* PtRu3V2 (space group I41/amd): r²SCAN reflectivity at 450 nm 67 %, reflectivity at 550 nm 66 %, reflectivity at 633 nm 67 %, reflectivity at 650 nm 67 %
* Gd2Cu2Cd (space group P4/mbm): r²SCAN principal EFG component Vzz at the Gd site 5.54 ×10²¹ V/m², asymmetry parameter η of the Gd EFG tensor 0.93, size of the Gd NMR quadrupolar coupling CQ 170 MHz, maximum gadolinium nuclear quadrupole resonance (NQR) frequency 96.6 MHz, principal EFG component Vzz at the Cu site 4.19 ×10²¹ V/m², asymmetry parameter η of the Cu EFG tensor 0.39
* O6Si2Ti (space group Pbca): HSE calculated bandgap energy 5.97 eV
* Mg3Zn3Ga (space group C2/m): r²SCAN reflectivity at 450 nm 80 %, reflectivity at 550 nm 78 %, reflectivity at 633 nm 76 %, reflectivity at 650 nm 76 %
* HfN4ScY2 (space group P2/m): r²SCAN density of states at the Fermi level with spin-orbit coupling 0.14 per eV per atom, cohesive energy with SOC 6.70 eV atom⁻¹
* SeTe2Y3 (space group C2/m): HSE calculated bandgap energy 0.00 eV
* ordered Ga1.75Al0.25O3 (space group P-1): r²SCAN elastic constant C24 25.7 GPa, elastic constant C25 7.9 GPa, elastic constant C26 18.4 GPa, elastic constant C34 -2.9 GPa, elastic constant C35 -11.0 GPa, elastic constant C36 -16.5 GPa
* Ce5CmP6 (space group C2/m): r²SCAN+rVV10 total magnetic moment 2.68 μB per formula unit, saturation magnetization 0.10 T, spin polarization at the Fermi level -85 %
* AuMg3Sn (space group Pmma): r²SCAN reflection dip wavelength λ_dip 740 nm, reflectance at the dip minimum 67 %
* Ba2CaO6U (space group C2/m): r²SCAN shifted to the HSE06 gap with spin–orbit coupling refractive index for 589 nm light polarised parallel to the b-axis 1.97, refractive index at 589 nm for light polarized almost perpendicular to the bc plane 1.98, refractive index at 589 nm at 8° to the c axis 1.99
* Tl2LaPuSe4 (space group P2/m): r²SCAN+rVV10 splitting between the top valence band and the next same-spin band 0.04 eV
* B4Li6O12Zn3 (space group P-1): r²SCAN K0 84 GPa
* Pd2Rb2S4U (space group C2/m): r²SCAN mean net atomic charge of Rb from Bader analysis 0.80 e, mean net atomic charge of Pd from Bader analysis 0.09 e, mean net atomic charge of U from Bader analysis 2.08 e, mean net atomic charge of S from Bader analysis -0.97 e
* CuInO3 (space group R3m): r²SCAN mean net atomic charge of Cu from Bader analysis 1.33 e, mean net atomic charge of In from Bader analysis 1.99 e, mean net atomic charge of O from Bader analysis -1.10 e
* ClOPaS (space group R3m): HSE calculated bandgap energy 2.79 eV
* F4Pt (space group P2/c): r²SCAN+rVV10 mean net atomic charge of Pt from Bader analysis 1.98 e, mean net atomic charge of F from Bader analysis -0.50 e
* Au2SnZn (space group P21/m): r²SCAN Au 5d electron count per atom (filled states) 9.7, occupied Au 5d band centre relative to EF -4.92 eV, Zn 3d electron count per atom (filled states) 10, occupied Zn 3d band centre relative to EF -7.73 eV, Sn 5s electron count per atom (filled states) 1.8, occupied Sn 5s band centre relative to EF -6.89 eV
* Pd2Zn (space group Pnma): r²SCAN CIELAB lightness L* 83, a* coordinate in CIELAB color space 0.00, b* coordinate in CIELAB colour space 5, CIE 1976 a,b chroma 5
* Au6Ca2Ge (space group P-3m1): r²SCAN unscreened plasma energy of the conduction electrons 5.10 eV, unscreened plasma energy (minimum over polarisation directions) 4.05 eV, first (lowest) plasmon energy 10.75 eV, plasmonic quality factor −ε1/ε2 at 633 nm 0.68, solar absorptance of an opaque sample 31 %, daylight transmission at 10 nm thickness 26 %
* Li3PSe4 (space group P-43m): HSE calculated Eg (direct) 3.10 eV, bandgap calculated with spin–orbit coupling (SOC) 2.98 eV
* AlHKP (space group P63mc): r²SCAN with spin–orbit coupling spin-splitting energy ΔE (VB) 0.00 meV, conduction-electron spin splitting 0.00 meV
* C14H14F2N2NiO10S2 (space group P-1): r²SCAN+rVV10 fully spin-polarised energy range at the top of the valence band 0.06 eV, E_CBM(opposite spin) − E_CBM 0.00 eV
* S2Sb2Te (space group R3m): r²SCAN+rVV10 shifted to the HSE06 gap long-wavelength index of refraction 4.65, electronic dielectric constant 21.6, n(589 nm) 5.79, long-wavelength birefringence 0.543, birefringence (λ = 589 nm) 1.081, photon energy at which the direct absorption coefficient reaches 1 μm⁻¹ 1.06 eV
* C7H3AgN2O2S (space group P21/c): r²SCAN+rVV10 Ag 4d electron count per atom (filled states) 9.9, centre of gravity of the occupied Ag 4d states with respect to the top of the valence band -1.78 eV, C 2p electron count per atom (filled states) 2.6, centre of gravity of the occupied C 2p states with respect to the top of the valence band -5.50 eV, O 2p electron count per atom (filled states) 4.7, centre of gravity of the occupied O 2p states with respect to the top of the valence band -3.35 eV
* C11H13ClN2O (space group P-1): r²SCAN+rVV10 size of the Cl NMR quadrupolar coupling CQ 10.1 MHz, maximum chlorine nuclear quadrupole resonance (NQR) frequency 5.16 MHz
* Ag2Cl6KTl (space group R3): r²SCAN+rVV10 m* of holes parallel to the (001) plane 2.3 m0, hole mass parallel to the c-axis 1.6 m0
* K3CeAc2O6 (space group C2/m): r²SCAN+U shifted to the HSE06 gap long-wavelength index of refraction 1.82, electronic dielectric constant 3.30, n(589 nm) 1.85, long-wavelength birefringence 0.078, birefringence (λ = 589 nm) 0.086, photon energy at which the direct absorption coefficient reaches 1 μm⁻¹ 3.30 eV
* P2S6U (space group P42/m): r²SCAN+rVV10 shifted to the HSE06 gap long-wavelength index of refraction 2.25, electronic dielectric constant 5.05, n(589 nm) 2.35, long-wavelength birefringence 0.175, birefringence (λ = 589 nm) 0.198, photon energy at which the direct absorption coefficient reaches 1 μm⁻¹ 2.69 eV
* GeLi4O6Rh (space group C2): r²SCAN largest magnetic moment from the spin density integrated over an atomic sphere 0.52 μB
* C3S6Ta6Y (space group C2/m): r²SCAN elastic constant C11 256 GPa, elastic constant C12 68.4 GPa, elastic constant C13 65.6 GPa, elastic constant C22 255 GPa, elastic constant C23 65.5 GPa, elastic constant C33 190 GPa
* Co3P2 (space group P-4m2): r²SCAN cell volume per atom 11.2 Å^3/atom
* YFe5P3 (space group Pnma): r²SCAN magnetization M 0.00 μB/atom